First-principles data

With HSE06, we obtain for SrCuScTe2S (space group Cmcm) a theoretical electronic band gap of 1.05 eV.
Calculations on YTi2Ga2 (space group I4/mmm) with r²SCAN yield a mean Y Bader volume of 16.6 Å3, a mean Ti Bader volume of 14.8 Å3 and a mean Ga Bader volume of 26.1 Å3.